{"formula": "single Ca atom on free-standing graphene with a divacancy, 4 rim atoms replaced by N and O in turn", "xc": "r²SCAN+rVV10", "remark": "not checked against measurements; leaving the opening costs more", "permeation barrier across the sheet, referenced to the landing site [eV]": 1.40}
{"formula": "one K atom on free-standing monolayer 1H-MoSe2 with a vacancy of one Mo and all its six Se neighbours", "xc": "r²SCAN+rVV10", "remark": "not checked against measurements; the empty opening is metastable; leaving the opening costs more", "permeation barrier across the sheet, referenced to the landing site [eV]": 0.97}
{"formula": "Ta/1H-MoSe2 free-standing monolayer with a four-Se vacancy cluster made of two adjacent empty columns (one Ta atom)", "xc": "RPBE on r²SCAN+rVV10 geometries", "remark": "not checked against measurements; a trap on the path costs more to leave; leaving the opening costs more", "permeation barrier across the sheet, referenced to the landing site [eV]": 0.52}
{"formula": "one Mg atom on substrate-free monolayer 1H-MoSe2 with an isolated O_Se point defect in the top Se sublayer", "xc": "HSE06+rVV10 on r²SCAN+rVV10 geometries", "remark": "not checked against measurements", "crossing barrier from the upper face to the lower face, with the landed adatom as initial state [eV]": 3.65, "crossing barrier from the lower face to the upper face, with the landed adatom as initial state [eV]": 2.91}